DFT results

Task: estimate the DFT-r2SCAN result for Mn4As3 (#12).
Answer: atomic volume 17 Å³ per atom

Q: What does r²SCAN+D4 give for Bi2ZnTiO6 (P3)?
A: The atomic volume is 14 Å³ per atom.

Task: estimate the r²SCAN+rVV10 result for RhGa3P2 (Cmc21) (no spin).
Answer: atomic volume 18 Å³ per atom

Task: estimate the DFT-r2SCAN result for PtInSi2 (P4/nmm).
Answer: atomic volume 17 Å³ per atom

Q: What does DFT-r2SCAN give for TiAl2O5 (#15)?
A: The atomic volume is 9 Å³ per atom.

Q: What does DFT-r2SCAN give for CoSi9 (P-3m1)?
A: The atomic volume is 18 Å³ per atom.

Q: What does DFT-r2SCAN give for LaPtAu (P-62m)?
A: The atomic volume is 23 Å³ per atom.

Q: What does DFT-r2SCAN give for AlIrMn2 (#59)?
A: The atomic volume is 14 Å³ per atom.